According to r2SCAN, B on O's site in Dy2O3 (Ia-3) has a Bader charge of the B atom (defect charge +5) of 2.41 e, a Bader charge of the B atom (defect charge +4) of 2.41 e, a Bader charge of the B atom (defect charge +3) of 1.02 e, a Bader charge of the B atom (defect charge +2) of 0.99 e, a Bader charge of the B atom (defect charge 0) of -0.69 e and a Bader charge of the B atom (defect charge -1) of -1.16 e.
At the scalar-relativistic r²SCAN level, a single gas-phase pair of neutral Rh and Sb atoms (lowest unrestricted SCF solution located) shows a net number of unpaired spins (0.35 Å apart) of 4, a net number of unpaired spins (0.4 Å apart) of 4, a net number of unpaired spins (0.45 Å apart) of 2, a net number of unpaired spins (0.7 Å apart) of 2, a net number of unpaired spins (0.8 Å apart) of 2 and a net number of unpaired spins (0.9 Å apart) of 2.
At the r2SCAN level, Mg-Ta co-doped wurtzite AlN with 16.7% Mg and 8.33% Ta on the cation sites ((0001) film under -1% biaxial strain, one quasirandom Al36Mg8Ta4N48 supercell, lowest of the unconstrained polarization-reversal paths found, 48 f.u. reversed) (remark: not checked against measurements) shows a switching barrier of 82.3 meV per formula unit.
According to one-shot HSE06 on r²SCAN+rVV10 orbitals and geometries, an isolated HfO2(011) slab of 5 cation layers cleaved from the bulk polar orthorhombic Pmn21 phase (indexed on a 3.4 × 5.1 × 3.8 Å cell, with 2 H2O taken up on each face per 43 Å² cell, faces named by its polarization as cut) (remark: not checked against measurements; the film left that phase as it relaxed, and what it became depends on the search) has an excess energy per surface area (mean of both faces, relative to the crystal and free H2O at 0 K) of -0.177 J/m² and an energy relative to the bulk monoclinic (P21/c) phase and free H2O at 0 K of 88.2 meV per cation.
At the TASK on r²SCAN geometries level, SnO2 (P42/mnm) with Se on 2.08% of the O sites (1.1×10²¹ cm⁻³) (periodic array of neutral dopants, at the undoped r2SCAN lattice, site symmetry m, no spin-orbit coupling) (remark: not checked against measurements; another form is close in energy, and other methods may prefer it) shows a dopant scattering potential for electrons (rms matrix element times cell volume, between states 0.65 Å⁻¹ apart and 1.50 eV from the band edge) of 46 eV Å³.
At the optB88-vdW//rev-vdW-DF2 level, HCl* on W(110) (remark: the same calculation in rev-vdW-DF2 missed its lab check on binding energies) shows a harmonic free energy of adsorption at 10 Pa (200 °C) of 0.63 eV, a harmonic free energy of adsorption at 10 Pa (300 °C) of 0.82 eV and a harmonic free energy of adsorption at 10 Pa (400 °C) of 1.02 eV.
According to transition-state theory on optB88-vdW//r²SCAN+rVV10, the reaction O-H* + Ru(tmm)(CO)3 → O-Ru(CO)3(tmm·H)* (Ru(tmm)(CO)3 = tricarbonyl(trimethylenemethane)ruthenium) at a full inhibitor layer of acetylacetone (enol) (bound by Hacac + OH* → C5H7O2* + H2O; 2.8 per nm²), less one molecule per cell, on model native oxide of Cu: Cu2O(100), bridging OH coverage 5.6 per nm² (surface cell area 1.43 nm², p = 10 Pa) (remark: not checked against measurements; the product can fall back, so it assumes a further step that takes 1 s; with estimated vibrations) has a log10 of the net rate per site in s⁻¹, ignoring competing reactions (150 °C) of -12.0, a log10 of the net rate per site in s⁻¹, ignoring competing reactions (250 °C) of -12.4 and a log10 of the net rate per site in s⁻¹, ignoring competing reactions (350 °C) of -12.6.
At the B2GP-PLYP-D3(BJ)//ωB97X-D3(BJ) level, the gas-phase dissociative ionization e⁻ + TeH(OEt) → Te(OEt) + H⁺ + 2 e⁻ (remark: not checked against measurements) shows a thermochemical threshold energy at 0 K of 16.11 eV.
According to HSE06 on r²SCAN geometries, a Zn atom (bonded to 3 O; 3.29 Å from the defect) at interstitial H (charge -1; as H on metal; nearest metals In at 1.8 Å, In at 2.5 Å, In at 2.9 Å, In at 3.2 Å and Zn at 3.3 Å) in amorphous InGaZnO_x (In/Ga/Zn molar ratio 2/1/3) (remark: such values missed their lab check; a learned potential made the glass; usually not the lowest form at this charge) has a quadrupole coupling C_Q of ⁶⁷Zn of 49.7 MHz.
According to PBEsol (partly with r²SCAN force constants) + T-matrix and Boltzmann transport, erbium incorporated on the gallium sublattice in zinc-blende GaAs (charge state 0, 1×10²⁰ defects per cm³) (remark: the same calculation in r2SCAN missed its lab check; from a small supercell, whose images affect the defect strongly) has a mean phonon-defect scattering rate from the mass change alone (0.5 THz) of 0.029 ns⁻¹, a mean phonon-defect scattering rate from the mass change alone (1 THz) of 0.84 ns⁻¹, a mean phonon-defect scattering rate from the mass change alone (1.5 THz) of 22 ns⁻¹, a mean phonon-defect scattering rate from the mass change alone (2 THz) of 37 ns⁻¹, a mean phonon-defect scattering rate from the mass change alone (3 THz) of 19 ns⁻¹ and a mean phonon-defect scattering rate from the mass change alone (4 THz) of 9.6 ns⁻¹.
At the r²SCAN ΔSCF on r²SCAN+rVV10 geometries level, a C atom (in C2H5; bonded to 2 H and C, and to 3 Ru of the surface) of the adsorbed product of the step ZnEt2 → ZnEt* + Et* on pristine ruthenium (0001) substrate (coverage 0.99 × 10¹⁴ cm⁻²) (remark: its lab check passed, but had no case like this; the product may have lower forms) shows a core-level C 1s binding energy (from the Fermi level, calibrated to one measured line) of 284.36 eV.
At the ωB97X-D3(BJ) level, gaseous Al(iBu) (name: isobutylaluminium) shows a Al-C distance (center to ligand) of 1.995 Å.
According to HSE06 ΔSCF on r²SCAN+rVV10 geometries, an F atom (bonded to B, and to Ga of the surface) of intact adsorbed BF3 on a-InGaZnO4 (6.9 OH/nm²) (coverage 0.86 × 10¹⁴ cm⁻²) (remark: not checked against measurements; one small patch, and a learned potential made the glass; the surface is metastable, as it has a lower form; partly dissociated, with a bond stretched by over 18%; a bond of the surface opens) has a core-level F 1s binding-energy shift (relative to F bonded to B in gaseous BF3) of -3.84 eV.
According to r2SCAN, polar orthorhombic (Pca21) ZrO2 with Co on 9.38% of the cation sites and compensating vacancies on 4.69% of the O sites (stress-free, one quasi-random Zr29Co3O61 cell) (remark: not checked against measurements) has a calculated band gap (counting any defect levels) of 1.89 eV.
At the r²SCAN+rVV10 level, a 6-atom Co cluster on bare Ti-terminated TiN(111) (putative global minimum, unreacted with the surface) (remark: this method missed its lab check; the program warned about an electronic state; the slab's magnetism may be an artefact; a cluster changed between flat and heaped in this method) shows an energy to detach one atom as an isolated adatom of 0.63 eV.
According to PBEsol ΔSCF on HSE06 geometries, an N atom (bonded to 4 Si at 1.80 to 2.03 Å; 2.0 Å from the defect's centre; 5.5 Å into the amorphous Si3N4 from the interface) at a Si dangling bond (backed by three N) (charge +1; 6.4 Å into the amorphous Si3N4 from the interface) in a stack of structural model 2 of the SiO2 film on Si3N4 (remark: atoms' shifts narrowly missed their lab check; one small model of the interface) has a core-level N 1s binding-energy shift (relative to the same atom without the defect) of 1.55 eV, an initial-state part of the N 1s shift (relative to the same atom without the defect) of 1.75 eV and a final-state (screening) part of the N 1s shift (relative to the same atom without the defect) of -0.20 eV.